{"compound": "orthorhombic Fe₃Co₅B₄", "space_group": "Amm2", "system": "+1% strain applied along the [010] axis", "method": "DFT (PBE)", "near-Fermi-level density of states (DOS, window half-width ≈ 0.4 eV) [states/eV per atom]": 0.893, "spin polarisation in the vicinity of the Fermi level [%]": -38.95, "maximum atom-resolved spin moment [Bohr magnetons]": 2.144, "strain energy per atom [meV/atom]": 0.423, "applied uniaxial stress (σ > 0 for tension) [GPa]": 2.035}
{"compound": "monoclinic FeNiO₂", "space_group": "C2/m", "system": "+1% [010] uniaxial strain, lateral dimensions fixed", "method": "RPBE", "remark": "doubtful: the average over energy may be far from the value at the Fermi level itself, and can even change the other way", "near-Fermi-level density of states (DOS, window half-width ≈ 0.4 eV) [states/eV per atom]": 0.767}
{"compound": "NaLiMn4S8", "space_group": "F-43m", "method": "r2SCAN meta-GGA", "remark": "doubtful", "near-Fermi-level density of states (DOS, window half-width ≈ 0.4 eV) [states/eV per atom]": 0.436, "spin polarisation in the vicinity of the Fermi level [%]": 57.65}
{"compound": "monoclinic AgPd₆AuSn₄", "space_group": "C2/m", "system": "under biaxial strain of +1% in the (001) plane", "method": "DFT (PBE)", "near-Fermi-level density of states (DOS, window half-width ≈ 0.4 eV) [states/eV per atom]": 0.337}
{"compound": "trigonal TaWN₂", "space_group": "P3m1", "method": "DFT (PBE)", "near-Fermi-level density of states (DOS, window half-width ≈ 0.4 eV) [states/eV per atom]": 0.380}
{"compound": "Fe", "space_group": "I4/mmm", "experimental value": "Fe (γ, Fm-3m): ordered moment = 0.7 μB (for Fe, neutron diffraction)", "method": "DFT (PBEsol)", "near-Fermi-level density of states (DOS, window half-width ≈ 0.4 eV) [states/eV per atom]": 1.317, "maximum atom-resolved spin moment [Bohr magnetons]": 1.565}
{"compound": "WMoO5", "space_group": "C2/m", "system": "C2/m order with 71% unlike pairs", "method": "DFT (PBE)", "near-Fermi-level density of states (DOS, window half-width ≈ 0.4 eV) [states/eV per atom]": 0.320}
{"compound": "orthorhombic ZrVO₄", "space_group": "Pmc2₁", "system": "ferromagnetic", "method": "DFT (PBE)", "near-Fermi-level density of states (DOS, window half-width ≈ 0.4 eV) [states/eV per atom]": 0.192, "spin polarisation in the vicinity of the Fermi level [%]": 88.15, "maximum atom-resolved spin moment [Bohr magnetons]": 1.140}
{"compound": "monoclinic Nb₄SeTe₇", "space_group": "Pm", "method": "DFT-LDA", "near-Fermi-level density of states (DOS, window half-width ≈ 0.4 eV) [states/eV per atom]": 0.552}
{"compound": "orthorhombic MnFe₂Pt₄Ni₅", "space_group": "Pmm2", "method": "DFT-LDA", "near-Fermi-level density of states (DOS, window half-width ≈ 0.4 eV) [states/eV per atom]": 1.018, "spin polarisation in the vicinity of the Fermi level [%]": -23.04, "maximum atom-resolved spin moment [Bohr magnetons]": 3.107}
{"compound": "trigonal Sn₈C₇Ge", "space_group": "P3m1", "system": "(0001) biaxial strain, ε_∥ = +1.6%, ε_⊥ = 0", "method": "r2SCAN meta-GGA", "near-Fermi-level density of states (DOS, window half-width ≈ 0.4 eV) [states/eV per atom]": 0.115}
{"compound": "Zr6CN5", "space_group": "C2/m", "system": "+1.5% biaxial strain in the (010) plane", "method": "DFT (PBE)", "near-Fermi-level density of states (DOS, window half-width ≈ 0.4 eV) [states/eV per atom]": 0.307, "strain energy per atom [meV/atom]": 9.384, "average in-plane stress (tensile positive) [GPa]": 7.958}
{"compound": "tetragonal W₅Si₃", "space_group": "I4/mcm", "method": "DFT (PBE)", "near-Fermi-level density of states (DOS, window half-width ≈ 0.4 eV) [states/eV per atom]": 0.555}
{"compound": "monoclinic Ta₅NbN₆", "space_group": "Cm", "system": "+3% [100] uniaxial strain, lateral dimensions fixed", "method": "r2SCAN meta-GGA", "remark": "doubtful", "near-Fermi-level density of states (DOS, window half-width ≈ 0.4 eV) [states/eV per atom]": 0.108}
{"compound": "rhombohedral Li₈VO₆", "space_group": "R3̄", "method": "PBE+U", "remark": "doubtful", "near-Fermi-level density of states (DOS, window half-width ≈ 0.4 eV) [states/eV per atom]": 0.178, "spin polarisation in the vicinity of the Fermi level [%]": 100}
{"compound": "monoclinic AlB₆N₄As₃", "space_group": "Cm", "method": "DFT (PBEsol)", "near-Fermi-level density of states (DOS, window half-width ≈ 0.4 eV) [states/eV per atom]": 0.134}
{"compound": "hexagonal Ta₄Ru₂C₃N₃", "space_group": "P6̄2m", "system": "under biaxial strain of +3% in the (101̄0) plane", "method": "r2SCAN meta-GGA", "remark": "doubtful", "near-Fermi-level density of states (DOS, window half-width ≈ 0.4 eV) [states/eV per atom]": 0.541}
{"compound": "orthorhombic Ba₃Pb₂SnO₉", "space_group": "Cmmm", "system": "at a pressure of 10 GPa", "method": "DFT (PBE)", "remark": "doubtful", "near-Fermi-level density of states (DOS, window half-width ≈ 0.4 eV) [states/eV per atom]": 0.051}
{"compound": "trigonal Sn₃STe₂", "space_group": "P3̄m1", "system": "ordered P3̄m1 structure with 17% unlike-atom pairs", "method": "DFT (PBE)", "near-Fermi-level density of states (DOS, window half-width ≈ 0.4 eV) [states/eV per atom]": 0.083, "configurational energy relative to the ordered P3̄m1 structure containing 33% unlike pairs [meV/atom]": 0.479}
{"compound": "MnTe2", "space_group": "Pa-3", "experimental value": "ordered moment = 5 μB (cubic, for Mn, 4.2 K)", "method": "DFT (PBEsol)", "near-Fermi-level density of states (DOS, window half-width ≈ 0.4 eV) [states/eV per atom]": 0.738, "spin polarisation in the vicinity of the Fermi level [%]": -22.85, "maximum atom-resolved spin moment [Bohr magnetons]": 3.436}
{"compound": "tetragonal FeCo₂NiSi₈", "space_group": "P4/mmm", "system": "at a pressure of 4 GPa", "method": "DFT-LDA", "near-Fermi-level density of states (DOS, window half-width ≈ 0.4 eV) [states/eV per atom]": 0.363}
{"compound": "trigonal Nb₂W₂SSe₇", "space_group": "P3m1", "system": "at a pressure of 4 GPa", "method": "r2SCAN+D3(BJ)", "near-Fermi-level density of states (DOS, window half-width ≈ 0.4 eV) [states/eV per atom]": 0.359}
{"compound": "In3NAsSb", "space_group": "P3m1", "method": "revPBE+D3(BJ)", "near-Fermi-level density of states (DOS, window half-width ≈ 0.4 eV) [states/eV per atom]": 0.144}
{"compound": "orthorhombic Na₄Mn₄PAs₃", "space_group": "Pmm2", "system": "ISPIN = 1", "method": "DFT-LDA", "near-Fermi-level density of states (DOS, window half-width ≈ 0.4 eV) [states/eV per atom]": 0.979}
{"compound": "trigonal Pb₆O", "space_group": "P3̄1c", "method": "DFT (PBEsol)", "near-Fermi-level density of states (DOS, window half-width ≈ 0.4 eV) [states/eV per atom]": 0.465}
{"compound": "Mo6PbSe4S4", "space_group": "P-1", "system": "+1% biaxial strain in the (001) plane, other dimensions held", "method": "GFN1-xTB (tight binding)", "remark": "doubtful: the average over energy may be far from the value at the Fermi level itself, and can even change the other way", "near-Fermi-level density of states (DOS, window half-width ≈ 0.4 eV) [states/eV per atom]": 0.639}
{"compound": "hexagonal Sn₃C₂Ge", "space_group": "P6₃mc", "system": "under biaxial strain of -2.25% in the (0001) plane", "method": "r2SCAN meta-GGA", "near-Fermi-level density of states (DOS, window half-width ≈ 0.4 eV) [states/eV per atom]": 0.205, "strain energy per atom [meV/atom]": 13.10, "average in-plane stress (tensile positive) [GPa]": -4.784}
{"compound": "monoclinic Ti₃CN₂", "space_group": "C2/m", "method": "optB88-vdW", "near-Fermi-level density of states (DOS, window half-width ≈ 0.4 eV) [states/eV per atom]": 0.366}
{"compound": "VTiGe2", "space_group": "Immm", "method": "revPBE", "near-Fermi-level density of states (DOS, window half-width ≈ 0.4 eV) [states/eV per atom]": 0.668}
{"compound": "hexagonal Hf₃Ti₂Ga₃", "space_group": "P6₃/mcm", "method": "revPBE", "remark": "doubtful: the average over energy may be far from the value at the Fermi level itself, and can even change the other way", "near-Fermi-level density of states (DOS, window half-width ≈ 0.4 eV) [states/eV per atom]": 0.861}
{"compound": "monoclinic IrPt₂Ni₅Si₈", "space_group": "Pm", "system": "under biaxial strain of +2.4% in the (001) plane", "method": "DFT (PBEsol)", "near-Fermi-level density of states (DOS, window half-width ≈ 0.4 eV) [states/eV per atom]": 0.277, "strain energy per atom [meV/atom]": 16.18, "average in-plane stress (tensile positive) [GPa]": 7.970}
{"compound": "cubic MgCuAl₄O₈", "space_group": "F4̄3m", "system": "+2% strain applied along the [001] axis", "method": "PW91", "near-Fermi-level density of states (DOS, window half-width ≈ 0.4 eV) [states/eV per atom]": 0.232, "spin polarisation in the vicinity of the Fermi level [%]": -77.53, "maximum atom-resolved spin moment [Bohr magnetons]": 0.602}